Calculated properties

## Sr3Ga2P4 [C2/c], In substituting for Ga, 1 in 8
r2SCAN+SOC results
remark: doubtful: it includes the strain energy of another functional's geometry
substitutional energy: 0.30 eV

## LaGaAl [P6₃/mmc], Pb at the Ga position, 1 in 8
DFT (LDA) results
remark: doubtful: it includes the strain energy of another functional's geometry
substitutional energy: 0.31 eV